Measurements on O2Si (phase not stated) find a formation enthalpy of -217.7 kcal/mol (298 K, crystalline). Calculations on O₂Si (I4₁/amd) with SevenNet-l3i5 (machine-learned potential) yield a formation enthalpy of -2.52 eV atom⁻¹.
Experimentally, CdI2 (CdI2 type, P-3m1) has a formation enthalpy of -48 kcal/mol (298 K). Calculations on 6H-CdI₂ (P3̄m1) with PBE+D3(BJ) yield a formation enthalpy of -0.88 eV atom⁻¹.